DFT results

Q: What does PBE+D3 give for tetragonal tin monoxide (+1.2% (001) biaxial strain) (remark: without LO-TO splitting)?
A: The top zone-centre optical mode is 428 1/cm.